Calculated properties

Li$_{3}$AlGa$_{2}$S$_{6}$, sheet / PET-OMat-S (machine-learned potential) / mean in-plane stiffness (2D Young's modulus): 42.12 N/m
HfSnS$_{4}$, sheet, uniaxially strained by +3% along a shortest lattice vector / LDA / E(ε) − E(0): 7.446 meV atom⁻¹ / in-plane uniaxial stress (+ tensile, − compressive): 2.125 N/m
hexagonal CuNi (P$\bar{6}$m2) / LDA / E$_{f}$: 0.02 eV/atom
trigonal ScGe$_{2}$SbTe$_{5}$ (P3m1), ε$_{biax}$ = +1.5% in the (0001) plane / rev-vdW-DF2 / ε$_{zz}$ (z normal to the (0001) plane): -1.187 %
trigonal Zn$_{2}$SeTe (P3m1), ε$_{biax}$ = +2% in the (0001) plane / rSCAN / computed E$_{g}$^dir: 1.007 eV [experimental value: unstrained ZnSe0.5Te0.5 (alloy, F-43m): band gap = 2.3 eV]
tetragonal Hf$_{2}$CS$_{2}$ (I4/mmm) / LAK (remark: doubtful: it includes the strain energy of another functional's geometry) / E$_{f}$: -1.05 eV/atom
orthorhombic SnGe$_{3}$O$_{8}$ (Immm) / PBE / electron band mass: 0.21 m₀
HfZrS$_{2}$Se$_{2}$, sheet, under an in-plane biaxial strain of +3% / PBE (remark: doubtful) / VBM depth below vacuum: 6.11 eV
WNi (P4/mmm), +1.6% biaxial strain in the (001) plane / rSCAN (remark: doubtful) / E(ε) − E(0): 7.984 meV atom⁻¹
rhombohedral Ta$_{2}$Nb$_{3}$As$_{5}$ (R$\bar{3}$m) / r²SCAN / E$_{f}$: -0.23 eV/atom
cubic TiCo (Pm$\bar{3}$m) / PBEsol (remark: not the ground state) / cell parameter a: 2.937 Å / density ρ: 7.002 g/cm³ / mean NN distance: 2.543 Å [experimental value: a = 2.995 Å (CsCl type)]
CuAlW2O8 (P2) / CHGNet 0.3.0+D3(BJ) (machine-learned potential) / V/N: 10.7 Å³/atom